Calculated properties

When orthorhombic CSe2 (carbon diselenide) (space group Cmce, No. 64) is calculated with PBEsol+D3 (remark: doubtful: it includes the strain energy of another functional's geometry), the E − E(P42/mnm) is -28.61 meV atom⁻¹.
When L12 PtNi3 (spins ferromagnetic) is calculated with r²SCAN, the formation energy from the elements is -0.09 eV/atom.
We ran WC on rhombohedral SbGaSeTe2 (space group R3m, No. 160) and found that its average DOS within approximately ±0.2 eV of the Fermi level is 0.146 states/eV per atom.
We ran N12 on monoclinic Nb10Mo (space group C2/m, No. 12) (at 6 GPa) and found that its average DOS within approximately ±0.4 eV of the Fermi level is 1.291 states/eV per atom.
When AlGaSb2O8 (space group Cm) is calculated with MACE-MPA-0 (machine-learned potential), the bulk modulus K is 156 GPa.
When trigonal Ca2TeF2 (space group P-3m1, No. 164) (-1% biaxial strain in the (11-20) plane) is calculated with LDA, the strain energy per atom is 1.547 meV atom⁻¹ and the average in-plane normal stress (+ tensile, − compressive) is -1.260 GPa.
When Ba2CuO2F2 (space group I4/mmm) (at 8 GPa) is calculated with r²SCAN, the volume is 14.8 Å³ per atom.
When orthorhombic Cu2CdSiTe4 (space group Fmm2, No. 42) is calculated with PBEsol, the volume is 27.4 Å³ per atom.
We ran PET-OMat-S (machine-learned potential) on monoclinic Zr2ReTe6 (space group C2/m, No. 12) (remark: doubtful: it includes the strain energy of another functional's geometry) and found that its formation energy from the elements is -0.49 eV/atom.
When rhombohedral LiSc4Ir2 (space group R-3m, No. 166) is calculated with r²SCAN, the volume is 19.1 Å³ per atom.
We ran HISS on triclinic C24H56BiI9N4 (space group P-1, No. 2) (+3% uniaxial strain along [010], other dimensions held) and found that its electron effective mass is 5.32 m_e.
We ran PBEsol+U on cubic Mg6TiSe8 (space group Fm-3m, No. 225) and found that its volume is 21.3 Å³ per atom.
When vacancy-ordered double perovskite cesium platinum iodide (+1.5% biaxial strain in the (111) plane, other dimensions held) is calculated with PBEsol (remark: doubtful), the hole eff. mass (directional harmonic avg.) is 0.812 m_e.
We ran PBEsol on cubic Mn4Se3S (space group P-43m, No. 215) (on the lattice of Mg4Se3S) and found that its average DOS within approximately ±0.2 eV of the Fermi level is 0.368 states/eV per atom, its spin polarisation of the electronic states near the Fermi level is -61.88 %, its shear modulus (VRH average) is 14.36 GPa, its Hill-averaged Young's modulus is 38.37 GPa, its c11 is 51.01 GPa and its c12 is 32.97 GPa.
We ran PET-OMat-S (machine-learned potential) on trigonal Nb5TaC3N3 (space group P3m1, No. 156) and found that its shear modulus (VRH average) is 162.2 GPa, its Hill-averaged Young's modulus is 410.0 GPa, its c11 is 503.4 GPa, its c12 is 170.1 GPa, its c13 is 150.9 GPa and its c33 is 673.8 GPa.
We ran PBEsol on Sc2FeCo (space group P4/mmm) and found that its volume is 14.5 Å³ per atom.